Simulation summary

- rhombohedral ordered Ge1.5Si1.5N4 in #146, neutral point defect V_Si, 28-atom supercell, elemental reference states: DFT (PBE) formation enthalpy 9.54 eV